DFT results

We ran r2SCAN on a neutral palladium antisite on the zirconium site in ZrIr2Pd in P4/mmm (32-atom supercell) and found that its mean outward shift of the defect site's first shell of neighbours is -0.029 Å and its largest shift of a host atom is 0.032 Å. When a neutral In-on-Ba antisite in Ba2Ag3In6 in P31m (33-atom cell) is calculated with r2SCAN, the mean outward shift of the defect site's first shell of neighbours is -0.025 Å and the largest shift of a host atom is 0.192 Å. We ran PBEsol on a neutral silver-site vacancy (site 1 of 3) in RbAg3Br6 in P1 (30-atom supercell) and found that its mean outward shift of the defect site's first shell of neighbours is 0.108 Å and its largest shift of a host atom is 0.375 Å. When a neutral iron antisite on the palladium site (next to 4 Fe, 3 Ni, 3 Pd and 2 Pt) in Fe3PtPd3Ni5 in Pm (24-atom supercell) is calculated with r2SCAN, the mean outward shift of the defect site's first shell of neighbours is -0.029 Å and the largest shift of a host atom is 0.064 Å.